Computed values

Crystal  Space group  Theory  Result
tetragonal Ca2Au7Ge  P-4m2  DFT (r2SCAN)  electrons per atom (filled shells, Au 5d) 9.8; band centre from the Fermi level (filled shells, Au 5d) -4.54 eV; electrons per atom (filled shells, Ge 4s) 1.8; band centre from the Fermi level (filled shells, Ge 4s) -8.20 eV; electrons per atom (filled shells, Ge 4p) 3.0; band centre from the Fermi level (filled shells, Ge 4p) -3.52 eV
T′-phase Eu2CuO4  -  r2SCAN+U  electrons per atom (filled shells, O 2p) 4.9; band centre from the valence band top (filled shells, O 2p) -2.52 eV
Sc3Mg2Zr2  Cmmm  DFT (r2SCAN)  electrons per atom (filled shells, Sc 3d) 1.9; band centre from the Fermi level (filled shells, Sc 3d) -1.01 eV; electrons per atom (filled shells, Zr 4d) 3.4; band centre from the Fermi level (filled shells, Zr 4d) -1.33 eV
orthorhombic MoFe14Ge  Cmmm  DFT (r2SCAN)  electrons per atom (filled shells, Mo 4d) 5.4; band centre from the Fermi level (filled shells, Mo 4d) -3.24 eV; electrons per atom (filled shells, Fe 3d) 6.8; band centre from the Fermi level (filled shells, Fe 3d) -2.48 eV; electrons per atom (filled shells, Ge 4s) 1.4; band centre from the Fermi level (filled shells, Ge 4s) -10.14 eV
cubic Sc3GaN  Pm-3m  DFT (r2SCAN)  electrons per atom (filled shells, Sc 3d) 1.7; band centre from the Fermi level (filled shells, Sc 3d) -2.43 eV; electrons per atom (filled shells, Ga 4s) 1.2; band centre from the Fermi level (filled shells, Ga 4s) -6.76 eV; electrons per atom (filled shells, Ga 4p) 2.8; band centre from the Fermi level (filled shells, Ga 4p) -2.06 eV
rhombohedral Y6PaO12  R-3  DFT (r2SCAN)  electrons per atom (filled shells, Y 4d) 1.2; band centre from the Fermi level (filled shells, Y 4d) -2.19 eV; electrons per atom (filled shells, Pa 6d) 1.6; band centre from the Fermi level (filled shells, Pa 6d) -3.03 eV; electrons per atom (filled shells, Pa 5f) 1.5; band centre from the Fermi level (filled shells, Pa 5f) -1.58 eV
monoclinic Be2Ge2AsP3  C2  DFT (r2SCAN)  electrons per atom (filled shells, Ge 4s) 1.3; band centre from the valence band top (filled shells, Ge 4s) -9.57 eV; electrons per atom (filled shells, Ge 4p) 2.4; electrons per atom (filled shells, As 4s) 1.4; band centre from the valence band top (filled shells, As 4s) -11.06 eV; electrons per atom (filled shells, As 4p) 3.5
orthorhombic La3Ge4  Immm  DFT (r2SCAN)  electrons per atom (filled shells, Ge 4p) 2.7; band centre from the Fermi level (filled shells, Ge 4p) -2.86 eV